According to LDA, the (110) surface of CuZnAs (space group F-43m) (4.1 Å film) has an electron affinity of 3.73 eV. According to r2SCAN, the (110) face of RbK2P (space group Fm-3m, cubic) (16.8-Å-thick slab) has an electron affinity of 1.80 eV. According to r2SCAN, the H<sub>2</sub>MnOCl<sub>2</sub>(1 0 0) surface (space group No. 62) (13.3-Å-thick slab) has an electron affinity of 3.01 eV. At the LAK level, neutral antisite tellurium on the selenium sublattice (Te<sub>Se</sub>) in a sheet of Sb<sub>2</sub>SeTe<sub>2</sub> (simulation box of 20 atoms) (remark: doubtful) shows an electron affinity of 4.27 eV. At the HSE06+D3(BJ) level, a 2D slab of AuGaBrI<sub>3</sub> (space group No. 1) (number of layers: 2) (remark: doubtful) shows an electron affinity of 4.19 eV. According to HSE06, the zinc metavanadate(1 1 0) surface (space group No. 38) (7.4-Å-thick slab) has an electron affinity of 5.15 eV. According to HSE06, the (010) surface of La2ZnRhO6 (space group P21/c) (8.5 Å film) (remark: doubtful: this k-mesh is coarse for a metal) has an electron affinity of 4.68 eV. According to HSE06, a (1 1 0) slab of barium scandium gold sulfide (BaScAuS<sub>3</sub>) (space group No. 63) (11.3-Å-thick slab) has an electron affinity of 3.16 eV. According to HSE06, the (11-20) surface of Cd2HgO3 (space group R-3m) (5.1 Å film) has an electron affinity of 4.08 eV. At the HSE06 level, the LaInOSe<sub>2</sub>(1 1 0) surface (space group No. 39) (7.9-Å-thick slab) shows an electron affinity of 3.59 eV. According to HSE06, a (10-10) slab of magnesium cadmium selenide (MgCd<sub>2</sub>Se<sub>3</sub>) (space group No. 164) (6.8-Å-thick slab) has an electron affinity of 3.50 eV. According to PBEsol, a (0 0 1) slab of gadolinium bismuth oxide (GdBiO<sub>4</sub>) (space group No. 14) (3.9-Å-thick slab) has an electron affinity of 5.98 eV. At the MS1 level, a (1 0 0) slab of thallium mercury chloride (TlHgCl<sub>3</sub>) (space group No. 62) (9.1-Å-thick slab) shows an electron affinity of 3.74 eV. According to r2SCAN, the (010) surface of PbHfO3 (space group P21/m) (5.1 Å film) has an electron affinity of 2.09 eV. According to HSE06, the (100) surface of MgZnO2 (space group P4/nmm) (7.5 Å film) has an electron affinity of 3.23 eV. According to HISS, the calcium dioxide(0 1 0) surface (space group No. 15) (5.3-Å-thick slab) has an electron affinity of 1.06 eV. At the r2SCAN+rVV10 level, a 2D slab of Zr<sub>2</sub>SSe<sub>3</sub> (space group No. 31) (number of layers: 2) (remark: doubtful) shows an electron affinity of 5.21 eV. At the HSE03 level, a 2D slab of Pb<sub>2</sub>GeBr<sub>6</sub> (space group No. 162) (1 ML) shows an electron affinity of 4.02 eV. According to PBEsol, the Cs<sub>2</sub>PoAt<sub>6</sub>(1 1 1) surface (space group No. 225) (6.9-Å-thick slab) has an electron affinity of 4.23 eV. According to HISS, the GaAlS<sub>2</sub>Se(0 1 0) surface (space group No. 8) (9.3-Å-thick slab) (remark: doubtful: the cells may differ in a second way, such as a distortion that only some of them made, so their differences needn't come from the stated change) has an electron affinity of 3.52 eV. At the r2SCAN+D3(BJ) level, a 2D slab of AgP<sub>2</sub>VS<sub>6</sub> (space group No. 13) (number of layers: 2) (remark: not the ground state) shows an electron affinity of 5.87 eV. According to r2SCAN, the (001) surface of LiScF4 (space group I41/a) (5.0 Å film) has an electron affinity of 2.21 eV. According to r2SCAN, the (010) surface of IrPTe (space group Pca21) (6.1 Å film) has an electron affinity of 4.25 eV. According to r2SCAN, the calcium fluorotitanate(1 0 0) surface (space group No. 12) (12.3-Å-thick slab) has an electron affinity of 4.57 eV. According to r2SCAN, the (11-20) surface of AlBN2 (space group R3m) (4.3 Å film) has an electron affinity of 3.35 eV. At the r2SCAN level, the BiTeS(0 0 1) surface (space group No. 12) (22.5-Å-thick slab) shows an electron affinity of 4.30 eV. According to HSE06, the Rb<sub>2</sub>P<sub>2</sub>MnS<sub>6</sub>(0 1 0) surface (space group No. 14) (12.2-Å-thick slab) has an electron affinity of 1.76 eV. According to PBEsol, the CuPt-ordered In<sub>2</sub>PAs(11-20) surface (8.5-Å-thick slab) has an electron affinity of 4.01 eV. According to vdW-DF-cx, a sheet of Pb5S2I6 (space group C2/m) (3 layers) has an electron affinity of 4.09 eV. According to HSE06, a 2D slab of HPbOI has an electron affinity of 2.82 eV. According to PBEsol, the KCaBrI<sub>2</sub>(0 1 0) surface (space group No. 11) (6.9-Å-thick slab) has an electron affinity of 2.52 eV. According to r2SCAN, a 2D slab of WSTe (space group No. 44) (1 ML) has an electron affinity of 3.77 eV.